crystal  symmetry  theory  auxiliary-field QMC cohesive energy E_coh [eV/atom]  correlation share of E_coh [%]
barium gold oxide BaAu₂O₂  I4₁/amd  AFQMC on cohesion (with the RPA's size correction)  4.12  54
yttrium scandium nitride YSc₅N₆  C2/m  AFQMC on cohesion (with the RPA's size correction)  6.51  39
Be2 N2 O1 Si1  Cmc2₁  AFQMC on cohesion (with the RPA's size correction)  5.97  30
Ag1 F6 P1  Fm-3m  AFQMC on cohesion (with the RPA's size correction)  3.82  34
Be6SiC4  P-4m2  AFQMC on cohesion (with the RPA's size correction)  5.30  28
B1 C6 N1  R3m  AFQMC on cohesion (with the RPA's size correction)  7.22  31
Cs₃HSe₂O₈ phase III  -  AFQMC on cohesion (with the RPA's size correction)  3.70  53
As1 In1 N4 Zn2  I-42m  AFQMC on cohesion (with the RPA's size correction)  3.61  60